Computed values

crystal	symmetry	theory	V/N [Å^3/atom]
trigonal SrAlGeH	#156	r2SCAN	19.4